According to r²SCAN, PuKN2 [R-3m] has a CIE L* of 49, a color coordinate a* of 2, a colour coordinate b* of -13 and a CIELAB chroma C* of 14. According to r²SCAN, AlNiTa [Amm2] has a ρλ figure of merit along the worst transport axis of 47.7 ×10⁻¹⁶ Ω m². At the r²SCAN level, RuRh2Ga4 [I4/mmm] shows an optical reflectivity R at 450 nm of 54 %, an optical reflectivity R at 550 nm of 55 %, an optical reflectivity R at 633 nm of 54 % and an optical reflectivity R at 650 nm of 54 %. According to r2SCAN+rVV10, Bi4PaHoSr2 [P2/m] has a volume of 35 Å^3/atom. At the r²SCAN level, CaPtAuGe2 [P4/nmm] shows a Pt–Ge nearest-neighbor distance of 2.43 Å, an Au–Ge nearest-neighbor distance of 2.63 Å and a Ca–Ge nearest-neighbor distance of 3.29 Å. According to r²SCAN, SnGaF5 [Immm] has an electron effective mass of 0.65 m_0. At the r2SCAN+rVV10 shifted to the HSE06 gap level, C9H16O5Si2 [C2/c] shows a refractive index n (λ → ∞) of 1.60, a high-frequency dielectric constant of 2.55, an index of refraction n for 589 nm light of 1.61, a double refraction at long wavelengths of 0.050, a Δn(589 nm) of 0.053 and a constringence of 69. According to r2SCAN+rVV10, Au2BaTe2 [I41/amd] has an Au–Te nearest-neighbor distance of 2.59 Å and a Ba–Te nearest-neighbor distance of 3.47 Å. At the r2SCAN+rVV10 level, AcSI [R-3m] shows an average Bader volume of Ac of 25.9 Å3, an average Bader volume of S of 32.7 Å3 and an average Bader volume of I of 54.6 Å3. At the r²SCAN level, SnAlCu2La [P4/nmm] shows an E_form of -0.5 eV per atom. According to r2SCAN+rVV10, Ag2CaSiSe4 [I222] has an Ag 4d orbital occupancy per atom of 9.8, an Ag 4d-band center vs. VBM (occupied states) of -4.71 eV, a Si 3p orbital occupancy per atom of 2.3, a Se 4p orbital occupancy per atom of 4.8 and a Se 4p-band center vs. VBM (occupied states) of -4.06 eV. At the HSE level, BiAgTe2 [Pnma] shows a computed electronic band gap of 1.0 eV. As measured, BiAgTe2 (rocksalt (B1), Fm-3m) has a band gap of 0.3 eV. At the r²SCAN level, Hf4C2SeS [P-6m2] (remark: metallic, and in good metals electrons carry most of the heat) shows a bulk-to-shear modulus ratio of 1.40, a longitudinal elastic wave velocity (vl) of 5.46 km s⁻¹, a transverse elastic wave velocity vt of 3.30 km s⁻¹, an average sound velocity of 3.65 km s⁻¹, a ΘD of 437 K and a lower limit of lattice thermal conductivity of 1.1 W/m-K. At the r2SCAN shifted to the HSE06 gap level, USc2O6 [P42/mnm] shows a refractive index for 589 nm light polarised normal to the c axis of 2.12 and a refractive index n in the crystallographic c direction at λ = 589 nm of 2.25. At the r²SCAN level, Y8SiSe3S4 [R-3m] shows a DOS(EF) of 0.38 per eV per atom. At the r²SCAN level, Ca2RhAs2 [C2/m] shows an interband imaginary permittivity ε″ at 3 eV of 7.7 and an interband imaginary permittivity ε″ at 5 eV of 6.6.